C6Hf3SiTi2 in P31m, trigonal by PET-OMAD-S (machine-learned potential) (remark: doubtful: the cell and its end members may not have kept one structure) → mixing energy relative to HfSiC2 and HfTiC2 in the P3m1 structure 26.60 meV per atom